GGA-PBEsol gives monoclinic In₂AlGaS₃Se (Pm, No. 6) an average distance d_avg from Ga to the 4 nearest atoms of 2.446 Å and an average distance d_avg from Al to the 4 nearest atoms of 2.412 Å.
PET-OMat-S (machine-learned potential) gives an orthorhombic Rb₂SnO₂(100) slab (P2₁2₁2₁, No. 19) (11.8-Å-thick slab) a surface energy σ of 0.07 J m-2.
r²SCAN predicts that a Si atom occupying a Ga lattice site in cubic Li₂IrGa (F4̄3m, No. 216) (1 in every 8 substituted) has an energy of substitution of -0.56 eV.
GGA-PBEsol gives cubic perovskite YAlO₃ (Pm3̄m, No. 221) a unit cell dimension a of 3.679 Å, a density ρ of 5.465 g/cm3, a mean nearest-neighbour (NN) spacing of 1.992 Å and an average distance d_avg from Y to the 12 nearest atoms of 2.602 Å. Experiment gives YAlO3 (orthorhombic, Pnma) a density of 5.35 g/cm³ (single crystal, undoped).
WC predicts that Sr4HfTiNb2O12 (I4/mmm) has a density of states within about 0.4 eV of the Fermi energy of 0.202 states/eV per atom.
rev-vdW-DF2 predicts that a Ta atom occupying a Hf lattice site (next to 6 Se) in hexagonal HfSeTe (P6̄m2, No. 187) (1 in every 8 substituted) has an energy of substitution of 1.71 eV.
SCAN gives a Sr atom occupying a Ba lattice site in tetragonal BaPd₂PAs (P4mm, No. 99) (doped with 25% strontium) (remark: doubtful) a density of states within about 0.4 eV of the Fermi energy of 0.345 states/eV per atom.
GGA-PBE predicts that monoclinic Ir₂GeSi (P2₁, No. 4) has a min. internuclear distance of 2.503 Å.
GGA-PBE gives an orthorhombic Ag₂CuSn(100) slab (Pmn2₁, No. 31) (7.1-Å-thick slab) a work function of 4.40 eV.
PW91 predicts that a FeSi-type OsSi(001) slab (9.5-Å-thick slab) (remark: doubtful: it includes the strain energy of another functional's geometry) has a surface energy σ of 2.59 J m-2.
LDA gives monoclinic W₃MoGeSi₇ (Pm, No. 6) a density of states within about 0.4 eV of the Fermi energy of 0.145 states/eV per atom.
GGA-PBE predicts that a tetragonal RhAl₃(110) slab (P4/mmm, No. 123) (6.1-Å-thick slab) has a work function of 4.50 eV.